{"compound": "Al2BP3", "space_group": "P3m1, No. 156", "system": "+3% uniaxial deformation along [0001], cell otherwise fixed", "method": "WC", "strain energy per atom [meV/atom]": 11.17, "longitudinal stress in uniaxial tension (+) or compression (−) [GPa]": 6.655}
{"compound": "CaSrO4", "space_group": "C2, No. 5", "system": "-3% equibiaxial strain in (001)", "method": "GGA-PBEsol", "strain energy per atom [meV/atom]": 12.46, "average in-plane stress (σ_xx + σ_yy)/2 (tensile > 0) [GPa]": -4.745}
{"compound": "B19 TiAu", "space_group": "Pmma", "system": "+0.5% biaxial strain in the (001) plane", "method": "EAM (force field)", "strain energy per atom [meV/atom]": 0.394, "average in-plane stress (σ_xx + σ_yy)/2 (tensile > 0) [GPa]": 0.677}
{"compound": "Ca4AsSbO", "space_group": "I4mm, No. 107", "system": "-0.8% equibiaxial strain in (100)", "method": "LDA", "strain energy per atom [meV/atom]": 1.142, "average in-plane stress (σ_xx + σ_yy)/2 (tensile > 0) [GPa]": -1.037}
{"compound": "GeSi7", "space_group": "P-4m2", "system": "-4.5% uniaxial strain along [001], other dimensions held", "method": "GFN1-xTB (tight binding)", "strain energy per atom [meV/atom]": 18.64, "longitudinal stress in uniaxial tension (+) or compression (−) [GPa]": -6.109}
{"compound": "SrZnO2", "space_group": "R-3m", "system": "+1% biaxial strain in the (10-10) plane", "method": "r²SCAN", "strain energy per atom [meV/atom]": 1.645, "average in-plane stress (σ_xx + σ_yy)/2 (tensile > 0) [GPa]": 1.400}
{"compound": "alpha-cristobalite SiO2", "system": "+1% equibiaxial strain in (001)", "method": "MACE-MPA-0 (machine-learned potential)", "strain energy per atom [meV/atom]": 0.602, "average in-plane stress (σ_xx + σ_yy)/2 (tensile > 0) [GPa]": 0.619}
{"compound": "Al4CdP4Te", "space_group": "R3m, No. 160", "system": "uniaxially strained by -1% along [11-20]", "method": "r²SCAN", "strain energy per atom [meV/atom]": 0.803, "longitudinal stress in uniaxial tension (+) or compression (−) [GPa]": -1.136}